First-principles data

| Crystal | Symmetry | System | Functional | Result |
|---|---|---|---|---|
| ScFeGe(20-21) surface | P-62m | - | r²SCAN | surface energy 1.6 J/m2 |
| NbPdS3 | C2/m | - | r2SCAN+rVV10 | volume 20 Å³/atom |
| NaCu2VO4 | I-42m | - | r2SCAN+U+rVV10 | density 4.53 g/cm³; energy above competing phases 33 meV/atom |
| MgTi3O4 | Pm-3m | - | r2SCAN+U | theoretical least direct gap 0.97 eV |
| FeNi7 | Fm-3m | - | r²SCAN | volume 11 Å³/atom |
| Ta2SbO7 | P21 | - | r2SCAN+rVV10 | energy of formation -2.7 eV/atom |
| SrMn2PtTe6 | P-3m1 | - | r²SCAN | energy of formation -0.6 eV/atom |
| rock-salt LaAs | Fm-3m | - | r²SCAN | shear modulus 44 GPa; Young's modulus 109 GPa |
| FePd2Al4 | R-3m | - | r²SCAN | net moment 0.0 μB/atom |
| SnIr2O7 | P21/c | - | HSE06+D3 | volume 11 Å³/atom |
| Hf5Zn4 | I4/mmm | (101) surface | r²SCAN | surface energy 2.1 J/m2 |
| Th14Hf7TiO44 | P1 | (50-1) surface | r²SCAN | surface energy 1.4 J/m2 |
| Cd2BiBr | I-42d | spin polarization neglected | r2SCAN+rVV10 | energy of formation -0.3 eV/atom |
| HfTa2O7 | P21/c | - | r2SCAN+rVV10 | density 9.25 g/cm³; energy above competing phases 21 meV/atom; cohesive energy 7.66 eV/atom |
| Cr6B | P4/mmm | - | r²SCAN | volume 12 Å³/atom |
| NiPd6Hg5 | P4/mmm | - | r²SCAN | largest atomic moment 0.85 μB; magnetisation 0.04 T; size of the spin polarisation at Fermi level 14 %; lead of parallel spins over the best other order 63 meV per magnetic atom |
| NiIn2SnO6 | R3 | - | r2SCAN+U | largest atomic moment 1.71 μB; magnetisation 0.00 T; lead of parallel spins over the best other order -1.5 meV per magnetic atom |
| CuP2O6 | C2/c | - | r²SCAN | bulk modulus 57 GPa |
| Be2AlCN | P3m1 | - | HSE06 | theoretical least direct gap 4.47 eV |
| Li5Hf3Ti4Te14 | P-3m1 | - | r²SCAN | density 6.25 g/cm³; energy above competing phases 11 meV/atom; cohesive energy 3.97 eV/atom; states at Fermi level 0.35 per eV per atom |
| TeS7 | P21 | light: 450, lifetime: 1, gap: HSE06, bands: semilocal | a photovoltaic cell's simulation (drift-diffusion, with HSE06's gap and AMSET on r2SCAN's bands) | cell efficiency under the laser at 450 nm 57.7 %; open-circuit voltage under the laser at 450 nm 1.97 V; short-circuit current per watt under the laser at 450 nm 351 mA/W; fill factor under the laser at 450 nm 84 % |
| HfZrPd6 | R-3m | - | r²SCAN | shear modulus 81 GPa; Young's modulus 214 GPa |
| Na3MoN3 | Cmc21 | - | r²SCAN | volume 15 Å³/atom |
| Sr3Ti2VN6 | Pmmn | - | PBEsol | net moment 0.0 μB/atom |